crystal  symmetry  system  method  remark  result
AlCu  C2/m, #12  F substituting for Al in an off-center position, the 4i Al site whose nearest neighbor is Cu at 2.50 Å, cell with β = 125°  r2SCAN  not checked against measurements  formation energy relative to the most stable F site in the extreme Cu-rich limit, where a native defect has zero formation energy 0.58 eV; formation energy relative to the most stable F site in the extreme Al-rich limit, where a native defect has zero formation energy 1.49 eV; ΔE_f relative to the most stable F site (midpoint chemical potentials) 1.04 eV
RhAl  Pm-3m  interstitial F  PBEsol  not checked against measurements  formation energy relative to the most stable F site in the extreme Rh-rich limit, where a native defect has zero formation energy 1.60 eV; formation energy relative to the most stable F site in the extreme Al-rich limit, where a native defect has zero formation energy 2.83 eV; ΔE_f relative to the most stable F site (midpoint chemical potentials) 1.92 eV
dinickel silicide  Pnma, #62  Fᵢ  r2SCAN  not checked against measurements  formation energy relative to the most stable F site in the extreme Ni-rich limit, where a native defect has zero formation energy 1.58 eV; formation energy relative to the most stable F site in the extreme Si-rich limit, where a native defect has zero formation energy 1.86 eV; ΔE_f relative to the most stable F site (midpoint chemical potentials) 1.30 eV
trimolybdenum silicide  Pm-3n, #223  Fᵢ  r2SCAN  not checked against measurements  formation energy relative to the most stable F site in the extreme Mo-rich limit, where a native defect has zero formation energy 1.60 eV; formation energy relative to the most stable F site in the extreme Si-rich limit, where a native defect has zero formation energy 1.70 eV; ΔE_f relative to the most stable F site (midpoint chemical potentials) 1.21 eV